Q: What does r2SCAN+rVV10 give for Ca5Al2Bi6 [Pbam]?
A: The net moment is 0.0 μB/atom.

Q: What does r2SCAN give for CaRhZn3 [P4/nmm]?
A: The bulk modulus is 66 GPa.

Q: What does r2SCAN give for Sc₃TaN₄ [P6₃/mmc]?
A: The volume is 11 Å³/atom.

Q: What does r2SCAN give for V₃B₄ [Immm]?
A: The shear modulus is 249 GPa and the Young's modulus is 583 GPa.

Q: What does r2SCAN give for spinel CdGa2O4 [Fd-3m]?
A: The volume is 11 Å³/atom.

Task: estimate the r2SCAN result for a (100)-oriented IrAg₈ surface [I4/mmm].
Answer: surface energy 1.1 J/m2

Q: What does r2SCAN give for La₃GaO₆ [Cmc2₁]?
A: The net moment is 0.0 μB/atom.

Q: What does r2SCAN give for a (101)-oriented HfTa₃Si₂ surface [Fmm2]?
A: The surface energy is 2.6 J/m2.

Q: What does r2SCAN give for a (112̄0)-oriented Ir₃Si₂ surface [P3̄m1]?
A: The surface energy is 2.3 J/m2.

Q: What does r2SCAN give for SrV₂H₆ [P6/mmm]?
A: The shear modulus is 37 GPa and the Young's modulus is 90 GPa.

Q: What does PBE0 give for CoAlF5 [Immm]?
A: The volume is 12 Å³/atom.

Q: What does r2SCAN give for CuAl₃As₂Se₂ [P4̄m2]?
A: The electronic permittivity by r2SCAN is 7.59.

Q: What does r2SCAN give for a (112)-oriented ZrRuZn₄ surface [Cmcm]?
A: The surface energy is 1.0 J/m2.

Task: estimate the r2SCAN result for ThPtP [P6̄m2].
Answer: density 12.40 g/cm³, energy above competing phases -33 meV/atom, cohesive energy 6.50 eV/atom and states at Fermi level 0.68 per eV per atom

Task: estimate the r2SCAN+U result for FeIn(BO₃)₂ [R3̄].
Answer: bulk modulus 185 GPa

Q: What does r2SCAN give for RhPt5 [C2/m]?
A: The largest atomic moment is 1.04 μB, the magnetisation is 0.37 T, the size of the spin polarisation at Fermi level is 10 % and the lead of parallel spins over the best other order is 50 meV per magnetic atom.

Q: What does r2SCAN+U give for Ba₂Cu₂NbF₁₂ [P1̄]?
A: The volume is 14 Å³/atom.

Task: estimate the r2SCAN result for AgMgGaSe₃ [Cm].
Answer: bulk modulus 53 GPa

Q: What does r2SCAN+rVV10 give for Ag₂BeSiTe₄ [I4̄]?
A: The volume is 28 Å³/atom.

Q: What does AFQMC on cohesion (with the RPA's size correction) give for MgCdSe2 [P-4m2]?
A: The cohesive energy by AFQMC is 3.085 eV per atom and the share of the cohesive energy that comes from correlation is 33 %.

Task: estimate the PBEsol result for MnFe₂Al₃ [P4/mmm].
Answer: shear modulus 108 GPa and Young's modulus 268 GPa

Q: What does diffusion Monte Carlo on cohesion (with LDA's fixed nodes, against r2SCAN) give for RbCaBr₃ (rubidium calcium bromide) [Pnma]?
A: The correction by diffusion Monte Carlo to the cohesive energy is 0.11 eV per atom.

Task: estimate the HSE06 result for InAsO₃ [R3m].
Answer: calculated band gap 4.3 eV

Q: What does r2SCAN give for Zr4MoC4 [I4/m]?
A: The volume is 14 Å³/atom.